When vanadium incorporated on the Ti sublattice in BaTiO3 (barium metatitanate) [Pm-3m] (dopant: V, 25%) is calculated with SCAN, the net magnetic moment of the simulation cell (spin only) is 1 Bohr magnetons and the maximum atom-resolved spin moment is 0.789 Bohr magnetons.
We ran DFT-PBEsol on N substituting for O (next to 2 Mg and 3 Zn) in MgZnO2 [Amm2] (under -0.5% of biaxial strain in the (10-10) plane, 1 in 16) (remark: doubtful) and found that its net magnetic moment of the simulation cell (spin only) is 0.208 Bohr magnetons and its maximum atom-resolved spin moment is 0.047 Bohr magnetons.
When Ti incorporated on the Ta sublattice in Ta2O5 (ditantalum pentoxide) [Cmmm] (1 of 8 replaced) is calculated with DFT-PBE (remark: doubtful), the net magnetic moment of the simulation cell (spin only) is 0.000 Bohr magnetons and the maximum atom-resolved spin moment is 0.000 Bohr magnetons.
When As substituting for S (next to 3 W) in WVS2Se2 [P3m1] (25% As) is calculated with DFT-HSE06, the net magnetic moment of the simulation cell (spin only) is 1.237 Bohr magnetons and the maximum atom-resolved spin moment is 1.065 Bohr magnetons.